Calculated properties

With DFT (PBEsol), we obtain for the point defect Cd_Ag (4-fold site) in Ba2Ag3GaSn4 (space group P-4m2, no. 115) (1 of 12 replaced) a ΔE_sub of -0.14 eV.